- a-SiO₂ (4.1 OH/nm²) bearing O-Mo(PhEt)(PhEt·H)* formed by O-H* + Mo(PhEt)2 → O-Mo(PhEt)(PhEt·H)*, reaction Mo(PhEt)(PhEt·H)* + H2 → Mo(PhEt·H)(H2)* + PhEt (with the co-reactant's H-H bond parted), 1.45 nm² cell, gas at 10 Pa: transition-state theory on optB88-vdW//r2SCAN+rVV10 (remark: not checked against measurements; a lower path may exist; a structure isn't fully relaxed; one patch of a glass that a learned potential made; the adsorbed product is no minimum; the precursor's own reaction is doubtful; the slab has a lower form) log10 of the net turnover frequency in s⁻¹ at 450 °C, neglecting competing reactions -8.4
- bare tungsten(110), reaction HfCl4 → HfCl3* + Cl* at a full inhibitor layer of (tert-butyl)(dimethylamino)dimethylsilane (bound by SiMe2(tBu)(NMe2) → SiC8H20N* + ½ H2; 2.0 per nm²), 1.48 nm² cell, gas at 10 Pa: transition-state theory on optB88-vdW//r2SCAN+rVV10 (remark: not checked against measurements; from a constrained structure, not a true saddle; the inhibitors move aside, over an unknown barrier; the top may be a constrained point on the way into the layer; with estimated vibrations) log10 of the net turnover frequency in s⁻¹ at 150 °C, neglecting competing reactions -13.7, log10 of the net turnover frequency in s⁻¹ at 250 °C, neglecting competing reactions -11.2, log10 of the net turnover frequency in s⁻¹ at 350 °C, neglecting competing reactions -9.7
- bare Cu(111), reaction TiBr4 → TiBr3* + Br* at a full inhibitor layer of aniline (bound by aniline → C6H6N* + ½ H2; 5.4 per nm²), less one molecule per cell,, 1.48 nm² cell, gas at 10 Pa: transition-state theory on rev-vdW-DF2//r2SCAN+rVV10 (remark: not checked against measurements; an inhibitor lifts off the surface, over an unknown barrier; from a constrained structure, not a true saddle; includes a rearrangement of the surface; the inhibitors move aside, over an unknown barrier; the product can fall back, so it assumes a further step that takes 1 s; the top may be a constrained point on the way into the layer; with estimated vibrations) log10 of the net turnover frequency in s⁻¹ at 250 °C, neglecting competing reactions -12.7, log10 of the net turnover frequency in s⁻¹ at 400 °C, neglecting competing reactions -12.6, log10 of the net turnover frequency in s⁻¹ at 550 °C, neglecting competing reactions -12.5
- bare amorphous Al2O3, reaction Mo(PhEt)2 → Mo(PhEt)* + PhEt (Mo(PhEt)2 = bis(ethylbenzene)molybdenum), 1.11 nm² cell, gas at 10 Pa: transition-state theory on rev-vdW-DF2//r2SCAN+rVV10 (remark: this method missed its lab check on sticking probabilities; a lower path may exist; crowded by its periodic images; from a constrained structure, not a true saddle; includes a rearrangement of the surface; one patch of a glass that a learned potential made; with estimated vibrations) log10 of the net turnover frequency in s⁻¹ at 150 °C, neglecting competing reactions -5.1, log10 of the net turnover frequency in s⁻¹ at 250 °C, neglecting competing reactions -2.9, log10 of the net turnover frequency in s⁻¹ at 350 °C, neglecting competing reactions -3.0, log10 of the net turnover frequency in s⁻¹ at 450 °C, neglecting competing reactions -3.1
- clean TiN(100), reaction Mo(cht)(CO)3 → Mo(cht)(CO)2* + CO* (and then CO leaves to the gas; Mo(cht)(CO)3 = tricarbonyl(cycloheptatriene)molybdenum) at a full inhibitor layer of ethanol (bound by EtOH → C2H5O* + ½ H2; 6.7 per nm²), less one molecule per cell,, 1.78 nm² cell, gas at 10 Pa: transition-state theory on optB88-vdW//r2SCAN+rVV10 (remark: not checked against measurements; from a constrained structure, not a true saddle; with estimated vibrations) log10 of the net turnover frequency in s⁻¹ at 150 °C, neglecting competing reactions -15.4, log10 of the net turnover frequency in s⁻¹ at 250 °C, neglecting competing reactions -13.1, log10 of the net turnover frequency in s⁻¹ at 350 °C, neglecting competing reactions -11.5
- bare iridium(111), reaction MoO2Cl2 → MoO2Cl* + Cl* at a full inhibitor layer of aniline (bound by aniline → aniline*; 1.3 per nm²), 1.59 nm² cell, gas at 10 Pa: transition-state theory on rev-vdW-DF2//r2SCAN+rVV10 (remark: not checked against measurements; the product can fall back, so it assumes a further step that takes 1 s; with estimated vibrations) log10 of the net turnover frequency in s⁻¹ at 250 °C, neglecting competing reactions 2.0, log10 of the net turnover frequency in s⁻¹ at 400 °C, neglecting competing reactions 1.7, log10 of the net turnover frequency in s⁻¹ at 550 °C, neglecting competing reactions 1.1
- bare ruthenium(0001), reaction [C9H15N2]* + Ru(EtCp)2 → EtCp* + [C9H15N2]Ru(EtCp)* (Ru(EtCp)2 = bis(ethylcyclopentadienyl)ruthenium) at a full inhibitor layer of 1,3-diisopropylimidazol-2-ylidene (bound by IiPr → C9H15N2* + ½ H2; 1.9 per nm²), 1.57 nm² cell, gas at 10 Pa: transition-state theory on optB88-vdW//r2SCAN+rVV10 (remark: not checked against measurements; from a constrained structure, not a true saddle; the final products' energy is unknown; with estimated vibrations) log10 of the net turnover frequency in s⁻¹ at 150 °C, neglecting competing reactions -64.5, log10 of the net turnover frequency in s⁻¹ at 250 °C, neglecting competing reactions -52.5, log10 of the net turnover frequency in s⁻¹ at 350 °C, neglecting competing reactions -44.3
- amorphous HfO₂ with 6.7×10¹⁴ OH/cm², reaction HfCl4 → HfCl3* + Cl* at a full inhibitor layer of benzoic acid (bound by PhCOOH + OH* → C7H5O2* + H2O; 5.0 per nm²), 1.19 nm² cell, gas at 10 Pa: transition-state theory on HSE06-D3(BJ)//r2SCAN+rVV10 (remark: not checked against measurements; a higher saddle may lie on the way; one patch of a glass that a learned potential made; the product can fall back, so it assumes a further step that takes 1 s; with estimated vibrations) log10 of the net turnover frequency in s⁻¹ at 150 °C, neglecting competing reactions -36.7, log10 of the net turnover frequency in s⁻¹ at 250 °C, neglecting competing reactions -32.3, log10 of the net turnover frequency in s⁻¹ at 350 °C, neglecting competing reactions -29.2
- clean C54-TiSi₂(001), reaction MoO2Cl2 → MoOCl2* + O* at a full inhibitor layer of ethanol (bound by EtOH → C2H5O* + H*; 5.1 per nm²), 1.57 nm² cell, gas at 10 Pa: transition-state theory on r2SCAN+rVV10 (remark: not checked against measurements; from a constrained structure, not a true saddle; the inhibitors move aside, over an unknown barrier; the product can fall back, so it assumes a further step that takes 1 s; the slab has a lower form; the top may be a constrained point on the way into the layer; with estimated vibrations) log10 of the net turnover frequency in s⁻¹ at 250 °C, neglecting competing reactions 0.2, log10 of the net turnover frequency in s⁻¹ at 400 °C, neglecting competing reactions -0.3
- amorphous WO3 with 4.1 OH per nm² (a model of tungsten's native oxide), carrying the product of O-H* + RuCpEt(CO)2 → O-Ru(C5H5)(CO)2* + C2H6, reaction Ru(C5H5)(CO)2* + H2 → RuH(CO)2* + CpH, 1.46 nm² cell, gas at 10 Pa: transition-state theory on HSE06-D3(BJ)//r2SCAN+rVV10 (remark: not checked against measurements; a lower path may exist; one patch of a glass that a learned potential made; other bonds change too; the precursor's own reaction is doubtful) log10 of the net turnover frequency in s⁻¹ at 150 °C, neglecting competing reactions -16.8, log10 of the net turnover frequency in s⁻¹ at 250 °C, neglecting competing reactions -12.6, log10 of the net turnover frequency in s⁻¹ at 350 °C, neglecting competing reactions -9.8, log10 of the net turnover frequency in s⁻¹ at 450 °C, neglecting competing reactions -7.7
- Si₀.₅Ge₀.₅(100)-(2×1) with the dangling bond of each dimer atom saturated by one H, reaction Ge-H* + Hf(NEtMe)4 → Ge-Hf(NEtMe)3* + HNEtMe (Hf(NEtMe)4 = tetrakis(ethylmethylamido)hafnium), 1.22 nm² cell, gas at 10 Pa: transition-state theory on HSE06-D3(BJ)//r2SCAN+rVV10 (remark: r2SCAN+rVV10 missed its lab check on sticking probabilities; crowded by its periodic images; one random arrangement of the alloy) log10 of the net turnover frequency in s⁻¹ at 150 °C, neglecting competing reactions 4.0, log10 of the net turnover frequency in s⁻¹ at 250 °C, neglecting competing reactions 3.2, log10 of the net turnover frequency in s⁻¹ at 350 °C, neglecting competing reactions 2.4, log10 of the net turnover frequency in s⁻¹ at 450 °C, neglecting competing reactions 1.7
- β-Si₃N₄(0001) with Si-H and NH surface densities of 6.0 and 6.0 nm⁻², reaction MoF6 → MoF5* + F* (opening one of the surface's Si-N bonds), 1.50 nm² cell, gas at 10 Pa: transition-state theory on rev-vdW-DF2//r2SCAN+rVV10 (remark: this method missed its lab check on sticking probabilities; includes a rearrangement of the surface; the adsorbed molecule has a nearly broken bond; the path was followed in a higher electronic state; the product can fall back, so it assumes a further step that takes 1 s; with estimated vibrations) log10 of the net turnover frequency in s⁻¹ at 150 °C, neglecting competing reactions -20.2, log10 of the net turnover frequency in s⁻¹ at 250 °C, neglecting competing reactions -16.8, log10 of the net turnover frequency in s⁻¹ at 350 °C, neglecting competing reactions -16.2, log10 of the net turnover frequency in s⁻¹ at 450 °C, neglecting competing reactions -15.7